First-principles data

We ran rev-vdW-DF2 on CH$_3$CO* on Cu(111) and found that its closest C(ads)–Cu(surf) contact is 1.95 angstrom, its closest O(ads)–Cu(surf) contact is 2.12 angstrom, its length of the C–H bond in the adsorbed state is 1.10 angstrom, its d(C–C) in the adsorbate is 1.50 angstrom and its length of the C–O bond in the adsorbed state is 1.24 angstrom.